Calculated properties

* TiNb2 (Cmcm), +1% biaxial strain in the (100) plane: HSE volume 17.7 Å³/atom
* MnFe$_5$Pd$_2$ (#47), +2% equibiaxial strain in (001): r²SCAN net magnetic moment 2.42 μB/atom
* In$_2$Al$_4$N$_5$As (#156): M06-SX calculated band gap 0.00 eV
* Li$_3$NbS$_2$Se$_2$ (#35): GGA-PBEsol mean electron effective mass 1.70 m_e
* PuIn$_3$ (#221): HSEsol calculated band gap 0.00 eV
* Co$_3$PdGe$_4$ (#12): HSE formation energy -0.03 eV/atom
* Ni$_2$Ge (#194): r²SCAN density of states within about 0.2 eV of the Fermi level 0.591 states/eV per atom
* Sc$_3$TiPd$_4$ (#139), +2% equibiaxial strain in (001): r²SCAN density of states within about 0.2 eV of the Fermi level 0.862 states/eV per atom, energy relative to the unstrained cell 6.352 meV/atom, mean in-plane stress, positive in tension 3.070 GPa
* Ba$_2$MgN$_2$ (#139): GGA-PBEsol volume 23.1 Å³/atom
* Bi$_2$AsSe$_2$ (#12), under an applied pressure of 6 GPa: r²SCAN+D3(BJ) longest distance from Bi to its first shell of neighbours 3.008 Å, change in volume -11.10 %
* In$_6$WO$_{12}$ (#148): PBE0@PBE calculated band gap 4.33 eV
* BaCu$_2$S$_2$ (#139), +1.5% [110] uniaxial strain, lateral dimensions fixed: PET-MAD-S 1.6 (machine-learned potential) lowest optical phonon at the zone centre (negative if imaginary) 70.02 cm⁻¹
* HgPbMn$_2$Te$_4$ (#12): PET-OMat-S (machine-learned potential) formation energy -0.18 eV/atom
* Sc$_2$GeO$_4$ (#227), under an applied pressure of 8 GPa: DD-PBE0 calculated band gap 3.02 eV
* YCrGa$_5$ (#123), (001)-layered antiferromagnetic order: GGA-PBEsol net magnetic moment 0.00 μB/atom
* C18H12AuS12 (P-1): optB88-vdW density of states within about 0.4 eV of the Fermi level 0.125 states/eV per atom
* CaSn$_3$ (#221): GGA-PBEsol bulk modulus 51 GPa
* HfZrTiTe$_6$ (#8): rev-vdW-DF2 density of states within about 0.2 eV of the Fermi level 0.369 states/eV per atom
* Co$_2$RhNi$_2$Al$_5$ (#99): GGA-PBEsol (remark: doubtful) net magnetic moment 0.02 μB/atom
* ε-TeI$_4$, -1.2% equibiaxial strain in (001): HSEsol (remark: doubtful: the step to a band edge, which was taken from another method's bands, may not hold here) calculated band gap 2.41 eV
* ZrSi$_2$O$_6$ (#21), under an applied pressure of 5 GPa: r²SCAN calculated smallest direct gap 5.852 eV
* Cu2SiSe3 (Cmc21): HSE formation energy -0.43 eV/atom
* CSe2 (Pbcn), at 2 GPa: HSE06+D3 calculated smallest direct gap 2.560 eV
* Li$_2$ThBi$_2$ (#164): GGA-PBEsol volume 27.6 Å³/atom